Calculated properties

Calculations on the (110) surface of orthorhombic barium calcium germanide BaCa₃Ge₂ (Pmc2₁) (8.6 Å thick film) with r²SCAN+D3(BJ) yield a specific surface energy of 0.8 J m⁻².

With PBEsol, we obtain for the Zn_Au defect (12-fold site) in tetragonal calcium gold germanide CaAu₆Ge₂ (P4/mmm) (substituted fraction x = 1/24) a density of states within about 0.4 eV of the Fermi energy of 0.309 states/eV per atom.

With r²SCAN, we obtain for the (110) surface of tetragonal magnesium cadmium oxide MgCd₄O₅ (I4/mmm) (9.3 Å thick film) an ionization potential of 4.8 eV.

With LDA, we obtain for the Se_As defect in cubic Ag₃AsO₄ (P-43n) (substituted fraction x = 1/4) a density of states within about 0.4 eV of the Fermi energy of 0.051 states/eV per atom.

With PET-MAD-S 1.6 (machine-learned potential), we obtain for a neutral Se-on-S antisite (site 1 of 2) in Zn7S4Se3 (R3) (28-atom cell, from the pure elements) a formation energy of 0.3 eV.

With PET-OMAD-S (machine-learned potential), we obtain for the (110) surface of ScTe (P4/nmm) (8.4 Å film) a specific surface energy of 0.5 J m⁻².

Calculations on the (001) surface of orthorhombic intermetallic Sc₅Rh₆Ga (Immm) (13.3 Å thick film) with r²SCAN yield a density of states within about 0.2 eV of the Fermi energy of 0.571 states/eV per atom.

With BEEF-vdW, we obtain for the (10-10) surface of hexagonal intermetallic CeSn (P6₃/mmc) (7.5 Å thick film) (remark: doubtful: it includes the strain energy of another functional's geometry) a specific surface energy of 0.7 J m⁻².

Calculations on the (001) surface of orthorhombic zirconium rhodium antimonide ZrRh₈Sb₂ (Immm) (6.1 Å thick film) with r²SCAN yield a ⟨dNN⟩ of 2.655 Å, a film thickness (nucleus to nucleus) of 4.347 Å and a minimum interatomic distance of 2.625 Å.

With LDA, we obtain for monoclinic MoPt₂S₅Te (Cm) (remark: doubtful: it includes the strain energy of another functional's geometry) a formation energy per atom of -0.4 eV per atom.

Calculations on Cs2TlMnCl6 (Fm-3m) with HSE06 yield a density of states within about 0.4 eV of the Fermi energy of 0.142 states/eV per atom, a spin polarisation in the vicinity of the Fermi level of 85.91 % and a maximum spin magnetic moment on a single atom of 4.250 μ_B.

Calculations on the Pt_Ag defect (site 3 of 4) in triclinic intermetallic Pd₃Ag₇ (P-1) (substituted fraction x = 1/21) with r²SCAN-L yield a density of states within about 0.4 eV of the Fermi energy of 0.308 states/eV per atom.

With PBEsol, we obtain for Na substituting for La (site 1 of 2) in cubic La2O3 (Ia-3) (1 in 16) (remark: doubtful) a total magnetic moment per cell of 1.505 μ_B and a maximum spin magnetic moment on a single atom of 0.113 μ_B.

With MS0, we obtain for the (100) surface of orthorhombic Ag₂GeTe₃ (Imm2) (8.9 Å thick film) a CBM depth below vacuum of 4.5 eV.

Calculations on the Pd_Au defect in tetragonal intermetallic YAuGa₆ (P4/mmm) (substituted fraction x = 1/4) with PBEsol yield a density of states within about 0.4 eV of the Fermi energy of 0.278 states/eV per atom.

With PBEsol, we obtain for the Cu_Ir defect in triclinic intermetallic Y₅Ir₂ (P-1) (substituted fraction x = 1/8) an energy of substitution of 1.8 eV.

Calculations on the Be_Fe defect in Heusler FeCo₂Ga (substituted fraction x = 1/8) with optPBE-vdW yield a density of states within about 0.4 eV of the Fermi energy of 0.502 states/eV per atom, a spin polarisation in the vicinity of the Fermi level of -4.52 %, a total magnetic moment per cell of 34.14 μ_B and a maximum spin magnetic moment on a single atom of 2.694 μ_B.

Calculations on the Nb_Al× defect (next to 6 Al and 6 Ti) in hexagonal titanium niobium aluminum nitride TiNbAlN (P-6m2) (32-site supercell) with PBEsol yield a density of states within about 0.4 eV of the Fermi energy of 0.508 states/eV per atom.

With GAM, we obtain for the (100) surface of tetragonal intermetallic Co₂PtPd (P4/nmm) (6.6 Å thick film) a work function φ of 4.6 eV.

With HSE06, we obtain for PdRhRu12 (P2/m) a theoretical bandgap energy of 0.0 eV.

Calculations on the Bi_P defect in cubic chromium aluminum phosphide Cr₆AlP (Pm-3) (substituted fraction x = 1/4) with MS-PBEl yield a density of states within about 0.4 eV of the Fermi energy of 0.706 states/eV per atom.

Calculations on trigonal Zr₄CSb₂As (P-3m1) with HSE12s yield a density of states within about 0.2 eV of the Fermi energy of 0.408 states/eV per atom.

With r²SCAN+rVV10, we obtain for the V_Se× defect (next to 2 Nb and 1 Pd) in monoclinic PdNb₂S₂Se₄ (C2/m) (27-site supercell) a density of states within about 0.4 eV of the Fermi energy of 0.330 states/eV per atom.

Calculations on the (100) surface of In5GaAs2Sb4 (C2) (20.1 Å film) with HISS yield a CBM depth below vacuum of 4.3 eV.

With SevenNet-l3i5 (machine-learned potential), we obtain for K2NaInI4 (P2/m) a formation energy per atom of -1.3 eV per atom.

With PBEsol+DMFT, we obtain for tetragonal calcium rhodium silicide CaRhSi (P4/nmm) a theoretical bandgap energy of 0.0 eV.

Calculations on monoclinic ZrVO₄F (C2/m) with r²SCAN yield a theoretical bandgap energy of 3.0 eV.

Calculations on the (11-20) surface of rhombohedral intermetallic ScRu₂CoGa₄ (R-3m) (6.4 Å thick film) with PBEsol yield a work function φ of 4.4 eV.

Calculations on the Si_N× defect (site 1 of 2) in hexagonal Hf₄SiN₃ (P6₃/mmc) (64-site supercell) with r²SCAN yield a density of states within about 0.4 eV of the Fermi energy of 0.325 states/eV per atom.

With r²SCAN, we obtain for Cu5Al2 (R-3m) a theoretical bandgap energy of 0.0 eV.

With r²SCAN+rVV10, we obtain for the Pb_Ba× defect in rhombohedral Ba₂PbB₆O₁₂ (R-3) (42-site supercell) a theoretical max. energy gap near EF of 4.016 eV and a theoretical energy gap between occupied and unoccupied states of 4.016 eV.

With OFR2, we obtain for the (001) surface of Rh2Pt5 (C2/m) (12.2 Å film) a density of states within about 0.2 eV of the Fermi energy of 1.862 states/eV per atom.